{"formula": "V2Mo2Ge3Si5", "sg": "Amm2", "case": "W substituting for V (next to 3 Ge and 7 Si), 1 in 6", "xc": "PBEsol", "DOS near EF (about ±0.4 eV) [states/eV per atom]": 0.333}
{"formula": "HfSe (hafnium selenide)", "sg": "No. 194", "case": "V_{Hf} (q = 0) defect, 36 atoms/cell", "xc": "r²SCAN+SOC", "DOS near EF (about ±0.4 eV) [states/eV per atom]": 0.332}
{"formula": "TiCu2Sb (titanium copper antimonide)", "sg": "No. 123", "case": "Ti_{Sb} (q = 0) defect, 32 atoms/cell", "xc": "HSE06", "DOS near EF (about ±0.4 eV) [states/eV per atom]": 0.474}
{"formula": "Zr2TiMnS6 (zirconium titanium manganese sulfide)", "sg": "No. 146", "case": "Fe_{Mn} defect, 1 out of 4", "xc": "PBEsol", "DOS near EF (about ±0.4 eV) [states/eV per atom]": 0.519, "spin polarisation in the vicinity of the Fermi level [%]": -22.69, "net magnetic moment of the simulation cell (spin only) [Bohr magnetons]": 13.87, "highest spin moment of any atom [Bohr magnetons]": 3.659}